Al3NiRu (1 1 0) surface (I4mm, No. 107), 4.4 Å slab; r2SCAN (remark: doubtful: it includes the strain energy of another functional's geometry); surface energy: 1.81 J/m2
ordered Sn0.5Ge0.5Se2 (P2/m, No. 10), substitutional Sb on the Se site (next to 2 Ge and 1 Sn), 1-in-16 replacement; rev-vdW-DF2; substitution energy: 0.13 eV
wurtzite MgO (P63mc, No. 186), neutral O self-interstitial, O-rich limit, 48-atom supercell; optB88-vdW (remark: doubtful: it includes the strain energy of another functional's geometry); formation energy: 1.29 eV
VTiO4 (I-4m2, No. 119); PBE; magnetic moment: 0.17 μB/atom